Calculated properties

interstitial H near the interfaces of the Hf$_{0.5}$Zr$_{0.5}$O$_{2}$/SiO$_{2}$/Si(001) structure, 1.7 Å into the amorphous SiO2 from interface 2, the first interface of SiO2 with Hf0.5Zr0.5O2, bonded to 1 O at charge +1, bonded to 2 Hf at charge -1 by HISS (remark: one site in one model; one charge is only metastable; its depth differs with its charge; the same calculation in HSE06 missed its lab check) -> Fermi energy relative to the Si VBM at which charge states 0 and -1 are equally stable -1.58 eV
fluorinated α-Al$_{2}$O$_{3}$(1-102) surface with terminal and bridging F densities of 8.2 and 8.2 per nm², Hf atom (in Cl3Hf; bonded to 3 Cl, and to 2 F of the surface) of reacted HfCl4 (split into Cl3Hf (on F) and Cl (on Al)), coverage 0.82 per nm² by r2SCAN ΔSCF on r2SCAN+rVV10 geometries (remark: its lab check passed, but had no case like this; the surface is metastable, as it has a lower form; its calibration, in a metal, may not carry over; other products may be lower; less sure for a transition metal in a compound) -> BE(Hf 4f7/2) relative to E$_{vac}$ of the surface prior to adsorption (single-line experimental calibration) 26.29 eV
AlN [P6$_{3}$mc], lithium interstitial at an a-type edge dislocation threading along [0001], Burgers vector 1/3⟨11-20⟩, line along [0001], glide plane (1-100), core structure: 4 ring, one defect per 10.0 Å of line by dielectric-dependent r2SCAN hybrid on r2SCAN geometries (remark: the same calculation in r2SCAN missed its lab check in Si; the clean core has a lower form, which was corrected for; the core shifts or is rebuilt, so it depends on the defects' spacing) -> defect–dislocation binding energy for q = +1, positive for attraction 1.64 eV
(In, La) co-doped layered hexagonal AlN with 16.7% In and 16.7% La on the cation sites, layers held flat, stress-free, one quasi-random Al32In8La8N48 cell by DFT (LDA) (remark: not checked against measurements) -> energy above the wurtzite phase 294.0 meV per formula unit
wurtzite-structure AlN containing 25 at.% calcium and 25 at.% tin relative to total cations, stress-free, one quasi-random Al24Ca12Sn12N48 cell, lowest unconstrained path found for polarization reversal in 48 formula units by DFT (PBEsol) (remark: not checked against measurements) -> switching barrier E$_{b}$ 59.6 meV per formula unit
one adsorbed Si atom on an W(100) substrate by transition-state theory on PBEsol with r2SCAN+rVV10's prefactor (remark: the same calculation in r2SCAN+rVV10 missed its lab check on barriers) -> Γ$_{hop}$ per path in the easiest direction at 25 °C 7.2e-23 s⁻¹, Γ$_{hop}$ per path in the easiest direction at 100 °C 8.2e-16 s⁻¹, Γ$_{hop}$ per path in the easiest direction at 250 °C 9.2e-08 s⁻¹, Γ$_{hop}$ per path in the easiest direction at 400 °C 0.0027 s⁻¹
elementary step CHCC* → CH* + C2* on the (010) surface of ScSi by non-spin-polarized r2SCAN+rVV10//rev-vdW-DF2 (remark: the same calculation in rev-vdW-DF2 missed its lab check; these minima needn't be the lowest) -> forward barrier height from the neighboring reactant-side minimum to the saddle point 1.050 eV, barrier of the reverse reaction from the nearest minimum on the product side of the transition state 1.045 eV
single Cl atom inserted into amorphous Ta$_{4}$N$_{5}$, mean over cells by r2SCAN on a learned potential's geometries (remark: a learned potential made the glass; too high, as those sites weren't relaxed in DFT) -> median energy of its other sites above the most stable 4.01 eV
grain boundary diffusion of Pd along the Σ5 (210)[001] symmetric tilt grain boundary in fcc Rh by DFT (r2SCAN) (remark: this method missed its lab check) -> energy of substitutional Pd relative to the lowest-energy Pd configuration there 0.00 eV, E(Pd_Rh + V_Rh pair) − E(most stable Pd state there) 1.20 eV, energy penalty for Pd as an interstitial or interstitialcy relative to its most stable state there 1.15 eV
a-In–Ga–Zn–O with cation ratio In:Ga:Zn = 5:1:3, O atom (bonded to 2 In, 1 Ga and 1 Zn; 3.07 Å from the defect) at an O vacancy with one H 2.5 Å away (charge -1; as H on metal; the missing O was bonded to 2 In, 1 Ga and 1 Zn; the metals nearest to the vacant site are In at 1.8 Å, In at 1.9 Å, In at 2.7 Å, In at 3.3 Å and Ga at 3.6 Å) by LAK on r2SCAN geometries (remark: such values missed their lab check; a learned potential made the glass; it may ionize in a larger cell; metals trap two of the electrons, and in HSE06 such forms are almost never as stable as charge +1) -> ¹⁷O C_Q -3.37 MHz
gaseous CH3I, name: iodomethane by binary-encounter-Bethe (BEB) theory on G0W0 levels//ωB97X-D3(BJ) (remark: not checked against measurements) -> electron energy at the ionization cross section maximum 59 eV
CO$_{2}$_ads → CO_ads + O_ads on aluminum-terminated Ni$_{2}$Al$_{3}$(10-11) by harmonic transition-state theory on optB88-vdW//rev-vdW-DF2 (remark: the same calculation in rev-vdW-DF2 missed its lab check on barriers) -> 200 °C forward rate constant, log10(k/s⁻¹) 6.2, 300 °C forward rate constant, log10(k/s⁻¹) 7.4, 400 °C forward rate constant, log10(k/s⁻¹) 8.3, log10 of the reverse rate constant in s⁻¹ at 300 °C, per site at unit coverages -1.9, log10 of the probability of reaction per surface impingement from the gas at 300 °C 0.0
W_Hf near the a-HfO$_{2}$/a-InGaZn$_{4}$O$_{7}$ interface, 0.6 Å into the amorphous HfO2 from interface 1, at a site bonded to 5 O by hybrid DFT (HSE06) (remark: one site in one model; one charge is only metastable; this method missed its lab check) -> thermodynamic transition level ε(+2/+1) relative to the valence band maximum of amorphous InGaZn$_{4}$O$_{7}$ 2.92 eV, trap depth below the conduction band of amorphous InGaZn$_{4}$O$_{7}$, +2/+1 transition -0.45 eV, thermodynamic transition level ε(+2/+1) relative to the valence band maximum of amorphous HfO$_{2}$ 2.64 eV, trap depth below the conduction band of amorphous HfO$_{2}$, +2/+1 transition 2.91 eV
diamond cubic Si [Fd-3m], C in an interstitial position neighboring a substitutional N atom, net spin 0 μB at charge +1 and 1 μB at charge 0 by hybrid DFT (HSE06) -> charge-state transition level (0/+1) referenced to the VBM 0.44 eV, charge-state transition level (0/+1) under the CBM 0.70 eV
MgO [Fm-3m], Al on Mg's site next to B on Mg's site, charge +1, Cs symmetry, local vibrational mode: the 3rd highest of 3 by PBEsol at r2SCAN's lattice (remark: its lab check passed, but had no case like this) -> harm. freq. 794 cm^-1
NH$_{3}$-mediated oxidation of the Si-H linkage of cluster SiH(GeH$_{3}$)$_{2}$-H (SiGe model) by H$_{2}$O$_{2}$ in H2O, 3 further explicit waters, etchant at 1 mol/L, its parts already together, multistep oxidation by LC-ωPBE-D3(BJ)/SMD//B3LYP-D4 (remark: this method missed its lab check) -> Gibbs free energy of the reactant complex relative to the separated reactants at 25 °C 25.2 kJ/mol, ΔG‡(TS1) vs. separated reactants (Si–O formation + H transfer, 25 °C) 60.8 kJ/mol, Gibbs free energy of the intermediate (adduct) relative to the separated reactants at 25 °C 60.6 kJ/mol, Gibbs energy at 25 °C of the 2nd TS (forming bond H–O, breaking bonds Si–H and O–O) minus that of the separated reactants 138.8 kJ/mol, ΔG of the product complex vs. separated reactants (25 °C) -386.4 kJ/mol